DFT results

When AlTa3C2 MAX phase is calculated with PBEsol + Boltzmann transport (remark: the same calculation in r2SCAN missed its lab check), the electron mean free path at 295 K, as ρλ over the phonon-limited resistivity (along a) is 29.6 nm, the electron mean free path at 295 K, as ρλ over the phonon-limited resistivity (along c) is 26.3 nm, the current-weighted electron mean free path at 295 K (along a) is 31.6 nm and the current-weighted electron mean free path at 295 K (along c) is 28.1 nm.

We ran r²SCAN + Boltzmann transport on Ni4LuB in P6/mmm (remark: this method missed its lab check) and found that its electron mean free path at 295 K, as ρλ over the phonon-limited resistivity (along a) is 8.48 nm, its electron mean free path at 295 K, as ρλ over the phonon-limited resistivity (along c) is 8.87 nm, its current-weighted electron mean free path at 295 K (along a) is 9.98 nm and its current-weighted electron mean free path at 295 K (along c) is 9.64 nm.

We ran PBEsol + Boltzmann transport on ScGe in Cmcm (remark: the same calculation in r2SCAN missed its lab check) and found that its electron mean free path at 295 K, as ρλ over the phonon-limited resistivity (along a) is 8.79 nm, its electron mean free path at 295 K, as ρλ over the phonon-limited resistivity (along b) is 9.56 nm, its electron mean free path at 295 K, as ρλ over the phonon-limited resistivity (along c) is 7.30 nm, its current-weighted electron mean free path at 295 K (along a) is 8.94 nm, its current-weighted electron mean free path at 295 K (along b) is 9.79 nm and its current-weighted electron mean free path at 295 K (along c) is 7.97 nm.

When orthorhombic RuScSi is calculated with r²SCAN + Boltzmann transport (remark: this method missed its lab check; the mean free path is too short for Boltzmann transport to be reliable), the electron mean free path at 295 K, as ρλ over the phonon-limited resistivity (along a) is 1.84 nm, the electron mean free path at 295 K, as ρλ over the phonon-limited resistivity (along b) is 2.17 nm, the electron mean free path at 295 K, as ρλ over the phonon-limited resistivity (along c) is 1.88 nm, the current-weighted electron mean free path at 295 K (along a) is 2.06 nm, the current-weighted electron mean free path at 295 K (along b) is 2.39 nm and the current-weighted electron mean free path at 295 K (along c) is 2.10 nm.

When SrAu5 in P6/mmm is calculated with r²SCAN + Boltzmann transport (remark: this method missed its lab check), the electron mean free path at 295 K, as ρλ over the phonon-limited resistivity (along a) is 7.36 nm, the electron mean free path at 295 K, as ρλ over the phonon-limited resistivity (along c) is 10.3 nm, the current-weighted electron mean free path at 295 K (along a) is 8.40 nm and the current-weighted electron mean free path at 295 K (along c) is 10.6 nm.

We ran r²SCAN with spin–orbit coupling + Boltzmann transport on AuCu3-type Sn3Y in Pm-3m (remark: the same calculation in r2SCAN missed its lab check; the phonons aren't converged; the mean free path is too short for Boltzmann transport to be reliable) and found that its electron mean free path at 295 K, as ρλ over the phonon-limited resistivity is 2.83 nm and its current-weighted electron mean free path at 295 K is 3.13 nm.

We ran PBEsol + Boltzmann transport on V3B2 in P4/mbm (remark: the same calculation in r2SCAN missed its lab check) and found that its electron mean free path at 295 K, as ρλ over the phonon-limited resistivity (along a) is 14.4 nm, its electron mean free path at 295 K, as ρλ over the phonon-limited resistivity (along c) is 14.9 nm, its current-weighted electron mean free path at 295 K (along a) is 16.1 nm and its current-weighted electron mean free path at 295 K (along c) is 16.2 nm.